formula  symmetry  system  functional  remark  result
molybdenum (Mo)  Im-3m  ordered alloy with arsenic at a site fraction x = 1/16 on the molybdenum sublattice, neutral Mo₁₅As supercell, space group Pm-3m, uniaxial tension along [100], transverse stresses relaxed  r2SCAN meta-GGA  -  transverse strain (perpendicular to the load and to [010], at 1% tensile strain) -0.3 %; transverse strain (perpendicular to the load and to [010], at 2.5% tensile strain) -0.7 %; transverse strain (perpendicular to the load and to [010], at 5% tensile strain) -1.4 %; transverse strain (perpendicular to the load and to [010], at 7.5% tensile strain) -2.1 %; transverse strain (perpendicular to the load and to [010], at 10% tensile strain) -2.9 %; transverse strain (perpendicular to the load and to [010], at 12.5% tensile strain) -3.7 %
ruthenium metal (Ru)  Fm-3m  uniaxial tension along [100] superimposed on a constant hydrostatic pressure of 4 GPa, other stress components relaxed, stress and strain relative to the hydrostatic state  r2SCAN meta-GGA  past the first instability in r2SCAN  transverse strain (perpendicular to the load and to [010], at 22.5% tensile strain) -5.0 %; transverse strain (perpendicular to the load and to [010], at 25% tensile strain) -5.5 %; transverse strain (perpendicular to the load and to [010], at 27.5% tensile strain) -5.9 %; transverse strain (perpendicular to the load and to [010], at 30% tensile strain) -6.4 %; transverse strain (perpendicular to the load and to [010], at 32.5% tensile strain) -6.8 %
indium(III) phosphide (InP)  F-43m  ordered alloy with silicon at a site fraction x = 1/8 on the indium sublattice, In₇SiP₈ (F-43m), uncharged cell, stretched in the [111] direction with all other strains free to relax  r2SCAN meta-GGA  -  transverse strain (perpendicular to the load and to [1-10], at 15% tensile strain) -2.8 %; transverse strain (perpendicular to the load and to [1-10], at 15.6% tensile strain) -2.8 %; transverse strain (perpendicular to the load and to [1-10], at 16.2% tensile strain) -2.8 %; transverse strain (perpendicular to the load and to [1-10], at 17.5% tensile strain) -2.9 %; transverse strain (perpendicular to the load and to [1-10], at 20% tensile strain) -2.8 %; transverse strain (perpendicular to the load and to [1-10], at 22.5% tensile strain) -2.8 %
carborundum (SiC)  F-43m  under [211] uniaxial tensile stress  r2SCAN meta-GGA  -  transverse strain (perpendicular to the load and to [01-1], at 1% tensile strain) -0.1 %; transverse strain (perpendicular to the load and to [01-1], at 2.5% tensile strain) -0.2 %; transverse strain (perpendicular to the load and to [01-1], at 5% tensile strain) -0.4 %; transverse strain (perpendicular to the load and to [01-1], at 7.5% tensile strain) -0.6 %; transverse strain (perpendicular to the load and to [01-1], at 10% tensile strain) -0.9 %; transverse strain (perpendicular to the load and to [01-1], at 12.5% tensile strain) -1.0 %